DFT results

With DFT (r2SCAN), we obtain for Ba4Se3Cl2 (R-3m) a calculated bandgap energy of 2.87 eV.
Calculations on MnCrGeO6 (P4_2nm) with DFT (r2SCAN) yield a reflectivity at 58.4 nm (TDDFT) of 16.3 %, a reflectivity at 30.4 nm (TDDFT) of 1.08 %, a TDDFT absorption depth at 58.4 nm of 5.5 nm and a TDDFT absorption depth at 30.4 nm of 16.6 nm.